DFT results

molybdenite (MoS2) [P63/mmc], O–H defect pair (O_S–H_i), 2H polytype, at the measured lattice, charge +1, atom: Mo with 1 O at 2.17 Å and 5 S at 2.39 to 2.40 Å, 2.2 Å from the defect
functional: r2SCAN ΔSCF
remark: such values missed their lab check, which had only other elements
Mo 3d BE shift vs. pristine crystal: 0.64 eV
initial-state contribution to the Mo 3d core-level shift relative to the perfect crystal: 0.67 eV
core-hole screening component of the molybdenum 3d XPS chemical shift vs. the defect-free crystal: -0.03 eV